Formula & Space group & Method & Result & lab value \\
\hline
wurtzite gallium arsenide & - & HSE06+D3 & calculated E$_{g}$ 1.52 eV & GaAs (F-43m): band gap 1.43 eV (bulk) \\
ZrTa$_{2}$C$_{2}$ & P$\bar{3}$m1 & r2SCAN & mean atomic volume 13.6 Å^3/atom & - \\